Calculated properties

Zr at the Σ13 (510) symmetric tilt grain boundary about [001] in fcc Cu, lowest-energy site, one solute atom per 0.98 nm² | r2SCAN | shortest Zr-Cu distance from the solute 2.73 Å | net atomic charge of the Zr solute (Bader) 1.66 e | Voronoi polyhedral volume of the Zr solute atom 15.8 Å3